DFT results

Within r2SCAN, tetragonal Al2CS (space group P-4m2) is found to have an ordinary refractive index of 2.486 and a nc of 2.537.